Ru_{i} diffusion in monoclinic O2Zr (path: the lowest for long-range travel within one plane, charge +1) was studied in r2SCAN (remark: a rival form or path lies close; the supercell may bias an open shell's anisotropy; not checked against measurements), where its dE_m/dε for in-plane biaxial strain, (001) plane (ε > 0 in tension) equals -63 meV/% and its strain derivative of the migration barrier for uniaxial stress along [100] (tensile strain positive) equals 100 meV/%.
Cu migration by the interstitial mechanism in monoclinic HfO2 (P21/c) (path: the lowest for long-range travel, charge +2) was studied in PBEsol (remark: a rival form or path lies close; the supercell may bias an open shell's anisotropy; not checked against measurements), where its dE_m/dε for in-plane biaxial strain, (001) plane (ε > 0 in tension) equals -36 meV/% and its strain derivative of the migration barrier for uniaxial stress along [100] (tensile strain positive) equals 37 meV/%.
Fe_{i} diffusion in GaInO4Zn (P2/m) (with its cations ordered, path: the lowest for long-range travel along one line, charge +2) was studied in HSE06 (remark: a rival form or path lies close; the supercell may bias an open shell's anisotropy; not checked against measurements), where its dE_m/dε for in-plane biaxial strain, (001) plane (ε > 0 in tension) equals 16 meV/% and its strain derivative of the migration barrier for uniaxial stress along [100] (tensile strain positive) equals -21 meV/%.
Cu migration by the interstitial mechanism in HfSiO4 (I41/amd) (path: the lowest for long-range travel along one line, charge +2) was studied in r2SCAN (remark: the supercell may bias an open shell's anisotropy; not checked against measurements), where its dE_m/dε for in-plane biaxial strain, (001) plane (ε > 0 in tension) equals -27 meV/% and its strain derivative of the migration barrier for uniaxial stress along [100] (tensile strain positive) equals -13 meV/%.
Co_{i} diffusion in A-La2O3 (path: the lowest for long-range travel within one plane, charge 0) was studied in HSE06 (remark: a rival form or path lies close; the supercell may bias an open shell's anisotropy; not checked against measurements), where its dE_m/dε for in-plane biaxial strain, (001) plane (ε > 0 in tension) equals 163 meV/%, its smallest signed change in migration barrier per unit tensile strain over all orientations, uniaxial stress along [100] equals 2 meV/% and its largest (most positive) strain coefficient of the migration energy among orientations, under uniaxial tension along [100] equals 70 meV/%.
Within PBEsol, W migration by the interstitial mechanism in wurtzite GaN (P63mc) (path: the lowest for long-range travel within one plane, charge +2) (remark: a rival form or path lies close; the supercell may bias an open shell's anisotropy; not checked against measurements) is found to have a dE_m/dε for in-plane biaxial strain, (001) plane (ε > 0 in tension) of -134 meV/%, a smallest signed change in migration barrier per unit tensile strain over all orientations, uniaxial stress along [100] of -72 meV/% and a largest (most positive) strain coefficient of the migration energy among orientations, under uniaxial tension along [100] of -27 meV/%.
V migration by the interstitial mechanism in wurtzite AlN (P63mc) (path: the lowest for long-range travel within one plane, charge +2) was studied in HSE06 (remark: depends on the cell's size; a rival form or path lies close; the supercell may bias an open shell's anisotropy; not checked against measurements), where its dE_m/dε for in-plane biaxial strain, (001) plane (ε > 0 in tension) equals 104 meV/%, its smallest signed change in migration barrier per unit tensile strain over all orientations, uniaxial stress along [100] equals 27 meV/% and its largest (most positive) strain coefficient of the migration energy among orientations, under uniaxial tension along [100] equals 42 meV/%.
Diffusion of Si-site B via Si vacancies in 4H-CSi (path: the lowest for long-range travel within one plane, charge 0) was studied in r2SCAN (remark: a rival form or path lies close; the supercell may bias an open shell's anisotropy; not checked against measurements), where its dE_m/dε for in-plane biaxial strain, (001) plane (ε > 0 in tension) equals -270 meV/%, its smallest signed change in migration barrier per unit tensile strain over all orientations, uniaxial stress along [100] equals -250 meV/% and its largest (most positive) strain coefficient of the migration energy among orientations, under uniaxial tension along [100] equals -33 meV/%.
Within HSE06, Mn migration by the interstitial mechanism in β-Ga2O3 (C2/m) (path: the lowest for long-range travel along one line, charge +2) (remark: a rival form or path lies close; the supercell may bias an open shell's anisotropy; not checked against measurements) is found to have a dE_m/dε for in-plane biaxial strain, (001) plane (ε > 0 in tension) of -92 meV/% and a strain derivative of the migration barrier for uniaxial stress along [100] (tensile strain positive) of -41 meV/%.
Mn_{i} diffusion in anatase (O2Ti) (path: the lowest for long-range travel, charge +3) was studied in HSE06 (remark: the supercell may bias an open shell's anisotropy; not checked against measurements), where its dE_m/dε for in-plane biaxial strain, (001) plane (ε > 0 in tension) equals 44 meV/%, its smallest signed change in migration barrier per unit tensile strain over all orientations, uniaxial stress along [100] equals -55 meV/% and its largest (most positive) strain coefficient of the migration energy among orientations, under uniaxial tension along [100] equals 90 meV/%.
Within r2SCAN, N_{i} diffusion in B1 MgO (path: the lowest for long-range travel, charge +1) (remark: the supercell may bias an open shell's anisotropy; not checked against measurements) is found to have a minimum ∂Em/∂ε_biax over orientations, (001) plane, tensile strain positive of -109 meV/%, a highest slope of migration energy vs. tensile biaxial strain in the (001) plane among hop orientations of 54 meV/%, a smallest signed change in migration barrier per unit tensile strain over all orientations, uniaxial stress along [110] of -111 meV/% and a largest (most positive) strain coefficient of the migration energy among orientations, under uniaxial tension along [110] of 26 meV/%.
Within HSE06, diffusion of Zn-site Ni via Zn vacancies in wurtzite OZn (P63mc) (path: the lowest for long-range travel within one plane, charge -2) (remark: a rival form or path lies close; the supercell may bias an open shell's anisotropy; not checked against measurements) is found to have a dE_m/dε for in-plane biaxial strain, (001) plane (ε > 0 in tension) of 74 meV/%, a smallest signed change in migration barrier per unit tensile strain over all orientations, uniaxial stress along [100] of -11 meV/% and a largest (most positive) strain coefficient of the migration energy among orientations, under uniaxial tension along [100] of 85 meV/%.
Diffusion of In-site Fe via In vacancies in bixbyite In2O3 (Ia-3) (path: the lowest for long-range travel, charge -3) was studied in PBEsol (remark: a rival form or path lies close; the supercell may bias an open shell's anisotropy; not checked against measurements), where its minimum ∂Em/∂ε_biax over orientations, (001) plane, tensile strain positive equals -58 meV/%, its highest slope of migration energy vs. tensile biaxial strain in the (001) plane among hop orientations equals 81 meV/%, its smallest signed change in migration barrier per unit tensile strain over all orientations, uniaxial stress along [110] equals -42 meV/% and its largest (most positive) strain coefficient of the migration energy among orientations, under uniaxial tension along [110] equals 86 meV/%.
Within HSE06, Cr migration by the interstitial mechanism in HfZrO4 (Pc) (an ordered alloy, path: the lowest for long-range travel along one line, charge +3) (remark: a rival form or path lies close; the supercell may bias an open shell's anisotropy; not checked against measurements) is found to have a dE_m/dε for in-plane biaxial strain, (001) plane (ε > 0 in tension) of 80 meV/% and a strain derivative of the migration barrier for uniaxial stress along [100] (tensile strain positive) of 64 meV/%.
Mn_{i} diffusion in beta-N4Si3 (path: the lowest for long-range travel along one line, charge 0) was studied in PBEsol (remark: the supercell may bias an open shell's anisotropy; not checked against measurements), where its dE_m/dε for in-plane biaxial strain, (001) plane (ε > 0 in tension) equals -56 meV/%, its smallest signed change in migration barrier per unit tensile strain over all orientations, uniaxial stress along [100] equals -33 meV/% and its largest (most positive) strain coefficient of the migration energy among orientations, under uniaxial tension along [100] equals 4 meV/%.
Within HSE06, Cu_{i} diffusion in rhombohedral perovskite AlLaO3 (path: the lowest for long-range travel, charge +2) (remark: rough, as the host's stress is far from linear; the supercell may bias an open shell's anisotropy; depends on the cell's size; not checked against measurements) is found to have a dE_m/dε for in-plane biaxial strain, (001) plane (ε > 0 in tension) of -254 meV/%, a smallest signed change in migration barrier per unit tensile strain over all orientations, uniaxial stress along [100] of -370 meV/% and a largest (most positive) strain coefficient of the migration energy among orientations, under uniaxial tension along [100] of 101 meV/%.